First-principles data

AlLa3N (R-3m, No. 166) by DFT (r2SCAN) -> density of states within about 0.4 eV of the Fermi level 0.504 states/eV per atom
CSc5 (R-3m, No. 166) by DFT (PBEsol) -> density of states within about 0.4 eV of the Fermi level 1.301 states/eV per atom
SnGe3Si (Cm) by DFT (r2SCAN) (remark: doubtful: a label or description may not fit the structure that was computed) -> lattice constant a 7.106 Å, lattice constant b 4.107 Å, lattice constant c 16.96 Å
Ga3PdSn (P21/m, No. 11), (010)-oriented surface, slab thickness = 3.9 Å by DFT (r2SCAN) -> theoretical band gap 0.00 eV
PdRb2SSe (Cmc21, No. 36), (100)-oriented surface, slab thickness = 7.4 Å by PET-MAD-S 1.6 (machine-learned potential) -> surface energy 0.69 J/m2
IrLaZn (P-6m2, No. 187), (11-20)-oriented surface, slab thickness = 10.8 Å by GAM -> density of states within about 0.2 eV of the Fermi level 0.518 states/eV per atom
BiPTi2 (P63/mmc, No. 194), (11-20)-oriented surface, slab thickness = 5.4 Å by r2SCAN+SOC -> density of states within about 0.2 eV of the Fermi level 0.428 states/eV per atom
Sr2MgZn (R3m), Sn substituting for Mg, 1 in 7 by PET-OMAD-S (machine-learned potential) -> substitution energy -1.39 eV
FeLa2O6Sn (R-3, No. 148), (11-20)-oriented surface, slab thickness = 8.7 Å by hybrid DFT (HSE06) (remark: not the ground state) -> magnetic moment 0.47 μB/atom
HfSSe3Ti (Pm, No. 6), freestanding sheet, 2 layers thick by HSE06+D3(BJ) (remark: doubtful: this k-mesh is coarse for a metal) -> ionization potential 5.87 eV
Fe5Co3 (P4/mmm), Ru substituting for Co (site 1 of 2), 1 in 12 by DFT (r2SCAN) -> density of states within about 0.4 eV of the Fermi level 0.339 states/eV per atom, spin polarisation near the Fermi level -16.70 %, net spin moment of the cell 75.96 μB, largest spin moment on one atom 2.993 μB
BaYPt2 (P4/mmm), (110) surface, 5.0 Å film by PBEsol+SOC (remark: doubtful) -> density of states within about 0.2 eV of the Fermi level 0.491 states/eV per atom
Hf3IrMn2 (P4/mmm, No. 123), (101)-oriented surface, slab thickness = 12.0 Å by DFT (PBEsol) -> surface energy 2.49 J/m2
AsAu3CsRb2Sb (R3m, No. 160) by r2SCAN+D3(BJ) (remark: doubtful: it includes the strain energy of another functional's geometry) -> formation energy -0.56 eV/atom
GaLaO4Sr (I4mm, No. 107), (100)-oriented surface, slab thickness = 9.6 Å by hybrid DFT (HSE06) -> mean distance to the nearest neighbour 2.085 Å, distance between the film's outermost nuclei 8.146 Å, shortest distance between two atoms 1.888 Å
CaIn5Pt (P4/mmm, No. 123), silver at the indium position (AgIn) (11-fold site), on 1 of 20 sublattice sites by r2SCAN+SOC -> density of states within about 0.4 eV of the Fermi level 0.313 states/eV per atom
C3Nb2Ta2 (R-3m, No. 166), (11-20)-oriented surface, slab thickness = 7.8 Å by hybrid DFT (HSE06) -> density of states within about 0.2 eV of the Fermi level 0.371 states/eV per atom
Nb10Pd2Ta3Ti (Pmmm, No. 47) by DFT (r2SCAN) -> mean distance from Ti to its 8 nearest neighbours 2.831 Å
Pd2SbY (P63/mmc, No. 194), (11-20)-oriented surface, slab thickness = 11.3 Å by DFT (r2SCAN) -> surface energy 1.17 J/m2
I5KNa4 (Immm, No. 71), (100)-oriented surface, slab thickness = 4.6 Å by HSE12 (remark: doubtful: it includes the strain energy of another functional's geometry) -> surface energy 0.16 J/m2
Co2CuNi3 (P-3m1, No. 164) by DFT (PBEsol) (remark: without LO-TO splitting) -> highest zone-center phonon 300 cm-1
Zn6SSe2Te3 (Pm), neutral Zn vacancy (site 3 of 6), 24-atom cell, from the pure elements by DFT (PBEsol) -> formation energy 2.23 eV
Cd3MgSe3Te (P3m1, No. 156) by MACE-MPA-0 (machine-learned potential) (remark: without LO-TO splitting) -> highest zone-center phonon 233 cm-1
GeSi13 (R3), neutral Cu interstitial, 28-atom cell, Si-rich by hybrid DFT (HSE06) (remark: doubtful: it includes the strain energy of another functional's geometry) -> formation energy 1.79 eV